r²SCAN run on Si-doped Pca21 ZrO2, 12.5% of cation sites, with (100)-layered dopants occupying adjacent cation planes in sequence, σ = 0, Zr28Si4O64 simulation cell, monodomain, direction 1 = longest axis, direction 3 = +P defined from the fluorite structure (remark: not checked against measurements) finished: stress-form piezoelectric constant (e31) = -0.97 C m⁻², stress-form piezoelectric constant (e32) = -1.53 C m⁻², stress-form piezoelectric constant (e15) = -0.09 C m⁻², stress-form piezoelectric constant (e24) = 0.95 C m⁻²
HSE run on wurtzite GaN [P63mc], Sr on Ga's site, in its lowest form at each charge (remark: not checked against measurements) finished: relaxation volume ΔV_rel of the -1 charge state, Fermi energy at the valence band edge = 15.6 Å3, relaxation volume of the defect with charge -1, electron chemical potential at the CBM = 9.5 Å3, change in formation energy per unit tensile biaxial strain in the (001) plane for charge state -1 with the Fermi level at the valence band maximum = -307 meV/%, strain coefficient of the formation energy for uniaxial stress along [100], tension positive, charge state q = -1, EF = VBM = -104 meV/%
rev-vdW-DF2 run on reaction Ni(CH2CHCH2)Cp(g) + SiH2Cl2(g) → NiSi(s) + 8/5 CpH(g) + 1/5 H2(g) + 2 HCl(g) (remark: this method missed its lab check, putting depositions too far uphill) finished: electronic energy of reaction = 0.17 eV, reaction Gibbs energy at 200 °C with all gaseous species at partial pressures of 1 bar = -0.99 eV, reaction Gibbs energy at 300 °C with all gaseous species at partial pressures of 1 bar = -1.21 eV, reaction Gibbs energy at 400 °C with all gaseous species at partial pressures of 1 bar = -1.42 eV
r²SCAN run on InGaZnO4 with an amorphous structure, O atom (bonded to 1 In and 3 Zn; 2.65 Å from the defect) at an O vacancy holding one H (charge +1; as H on metal; the missing O was bonded to 1 In and 3 Zn; nearest metals Zn at 1.9 Å, Zn at 2.0 Å, In at 2.0 Å, Zn at 2.8 Å and Zn at 3.3 Å) (remark: not checked against measurements; a learned potential made the glass; includes a lasting rearrangement of the glass; without the cell's charged background, about 0.2 eV higher per unit of positive charge; with the core hole its sign may differ) finished: O 1s binding energy shift in the initial-state approximation, relative to the O mean in the pristine film = 0.03 eV, initial-state O 1s core-level shift (CLS) from the same atom's binding energy in the pristine structure = 0.01 eV
r2SCAN-D4//ωB97X-D3(BJ) run on the gas-phase insertion SiHCl3 + SiCl2 → SiHCl2SiCl3 finished: 298 K reaction enthalpy = -148.5 kJ mol⁻¹
transition-state theory on ωB97M-V//r2SCAN+rVV10 run on non-crystalline HfO2 with 6.7 surface OH groups per square nanometer, reaction O-H* + Hf(MeCp)2Me2 → O-Hf(MeCp)Me2* + MeCpH (Hf(MeCp)2Me2 = dimethylbis(methylcyclopentadienyl)hafnium) at a full inhibitor layer of bis(dimethylamino)dimethylsilane (bound by SiMe2(NMe2)2 + H* → SiC4H12N* + C2H7N; 1.7 per nm²), less one molecule per cell,, cell footprint 1.19 nm², gas pressure set to 10 Pa (remark: not checked against measurements; an unconfirmed saddle; one patch of a glass that a learned potential made; with estimated vibrations) finished: common logarithm of the forward reaction rate coefficient (per second, from the adsorbed state) at 250 °C = -13.8
GGA-PBEsol run on polar orthorhombic (Pca21) Hf0.5Zr0.5O2 with Ga on 6.25% of the cation sites and compensating vacancies on 1.56% of the O sites, (001) film at -2% biaxial strain, one quasi-random Hf15Zr15Ga2O63 cell (remark: not checked against measurements) finished: tr(ε^S)/3 (static, relative) = 24.5, εzz^S (static, z along the film normal) = 28.8, ⟨ε∞⟩ = 5.28, static dielectric tensor component ε11 at fixed strain, with 1 along the long axis a = 20.3, κ along b (static, fixed strain) = 24.4, low-frequency dielectric constant along [001], the polar axis, at constant strain = 28.8
a collision-limit estimate on ωB97M-V//PBE0-D3(BJ) with Lindemann falloff run on gas-phase reaction RuOF4 → RuF4 + O (remark: not checked against measurements; the products need a change of spin) finished: upper bound on the rate constant as log10(k/s⁻¹), 300 °C, 100 Pa N2 = -11.4
r2SCAN+rVV10 run on single Ru adatom on Au-substituted Co(0001) (Au in 1/4 of the top layer) (remark: this method missed its lab check on metal adatoms; the added element's arrangement is assumed) finished: E_ads (vs. isolated atom, negative = bound) = -5.220 eV
LC-ωPBE-D3(BJ)/SMD//B3LYP-D4 run on aqueous oxidation of the Si-Si bond of Si(OH)3-SiH2BH3⁻ (a cluster model of boron-doped silicon) by peracetic acid, 3 extra explicit waters, c(etchant) = 1 mol/L, oxidation in one step (remark: this method missed its lab check) finished: free energy of activation ΔG_act (25 °C, max. rise from reactants or any prior minimum) = 117.5 kJ mol⁻¹, log10 k (Eyring, per bond, k in s⁻¹, 25 °C, 1 M etchant) = -7.8
r²SCAN run on a-InGaO (In:Ga = 1:2), H atom (neighbours In at 1.77 Å (which has 5 O), In at 2.10 Å (5 O); nearest O at 2.48 and 2.65 Å) at an O vacancy holding one H (charge -1; as H on metal; the missing O was bonded to 4 In; nearest metals In at 2.0 Å, In at 2.1 Å, In at 2.2 Å, In at 2.8 Å and Ga at 3.3 Å) (remark: such values missed their lab check, which had only other elements; a learned potential made the glass; metals trap two of the electrons, and in HSE06 such forms are almost never as stable as charge +1) finished: ²H quadrupolar coupling constant (C_Q) = 0.055 MHz, electric field gradient asymmetry parameter = 0.41
HSE06 (partly with r2SCAN force constants) + T-matrix and Boltzmann transport run on B4 ZnO, substitutional Se impurity at the O site (Se(O)), 1 × 10²⁰ neutral defects per cubic centimeter (remark: the same calculation in r2SCAN missed its lab check) finished: mean phonon-defect scattering rate τ⁻¹ at 1.5 THz from the mass perturbation VM alone = 0.84 ns⁻¹, mean phonon-defect scattering rate τ⁻¹ at 2 THz from the mass perturbation VM alone = 3.2 ns⁻¹, mean phonon-defect scattering rate τ⁻¹ at 3 THz from the mass perturbation VM alone = 19 ns⁻¹, mean phonon-defect scattering rate τ⁻¹ at 4 THz from the mass perturbation VM alone = 11 ns⁻¹